Calculated properties

P replacing Al at the coincidence-site interface joining the (111) face of Al₃Sc to the Si-terminated (111) face of 3C-SiC, interfacial solute density of one atom per 1.16 nm², 4:13 surface cells in coincidence at 13.9°, SiC side strained by 4.1% and 4.1%; DFT-r2SCAN (remark: not checked against measurements; an idealized interface, with no sites tried inside the SiC; the conductor would break within itself first; includes a transfer of charge that parted faces wouldn't have); free-surface segregation energy from a substitutional site in bulk Al3Sc (negative if bound) (solute on the SiC fracture surface): -0.92 eV